Simulation summary

* ordered Sc0.5Al0.5N (Cmmm): r2SCAN bulk modulus 231 GPa
* SnZr2Se3S3 (P1): MACE-MPA-0+D3(BJ) (machine-learned potential) bulk modulus 34 GPa
* YScRuAg (P4mm): PET-MAD-S 1.6 (machine-learned potential) bulk modulus 84 GPa
* Ba4Li3AgP4 (Imm2): PBEsol bulk modulus 46 GPa
* CrW3Sb8 (P422): PBEsol (remark: not the ground state) bulk modulus 119 GPa
* Ir3Cu (R-3m): MACE-MPA-0 (machine-learned potential) bulk modulus 316 GPa
* CaIrRhO6 (P312): MACE-MPA-0 (machine-learned potential) bulk modulus 93 GPa
* Hf2MnIr (Fm-3m): PBEsol bulk modulus 210 GPa
* Li2YSbTe3Se (Pm): PBEsol bulk modulus 35 GPa
* La2Sc2Sn2N (I4/mmm): PET-MAD-S 1.6 (machine-learned potential) bulk modulus 58 GPa
* AgZn2AlS3O (Cm): PBEsol bulk modulus 82 GPa
* Zr4CSb2P (P-3m1): PET-OMat-S (machine-learned potential) bulk modulus 126 GPa
* Sr2LaFeO6 (Fm-3m): MACE-MPA-0 (machine-learned potential) (remark: not the ground state) bulk modulus 113 GPa
* ScTaIr2 (Pm): PBEsol bulk modulus 218 GPa
* InGaAlAs3 (P3m1): PET-MAD-S 1.6+D3(BJ) (machine-learned potential) bulk modulus 64 GPa
* TiMnAu4 (C2/m): PBEsol bulk modulus 160 GPa
* Li4AgAu3O4 (C2/m): SevenNet-l3i5 (machine-learned potential) bulk modulus 65 GPa
* Hf3Se4Te2 (P3m1): rVV10 bulk modulus 32 GPa
* ordered Cd0.5Zn0.5Se0.25Te0.75 (R3m): PBEsol bulk modulus 46 GPa
* Mo2RhIr (Pmmm): PBEsol bulk modulus 318 GPa
* Na2Li2TiO4 (C2/m): PBEsol bulk modulus 80 GPa
* MgCd2Cl6 (C2/m): rVV10 bulk modulus 25 GPa
* Hf3SnO8 (P-43m): PET-OMAD-S (machine-learned potential) bulk modulus 221 GPa
* YSc2Rh3 (P4/mmm): PET-OMAD-S (machine-learned potential) bulk modulus 129 GPa
* SrNbO2 (R-3m): PET-OMat-S (machine-learned potential) bulk modulus 143 GPa
* CoNiB2 (Amm2): PET-OMat-S (machine-learned potential) bulk modulus 276 GPa
* MgCu5 (P-62m): SevenNet-l3i5 (machine-learned potential) bulk modulus 112 GPa
* Ca3La2 (R-3m): PET-OMat-S (machine-learned potential) bulk modulus 20 GPa
* CdHgZn4S6 (P3m1): PBEsol bulk modulus 70 GPa
* Sc3Pt2Sn3 (P-62m): PET-OMat-S (machine-learned potential) bulk modulus 89 GPa
* CsLuInF7 (Amm2): SevenNet-0 (machine-learned potential) bulk modulus 72 GPa
* YAgOS (R-3m): MACE-MPA-0 (machine-learned potential) bulk modulus 80 GPa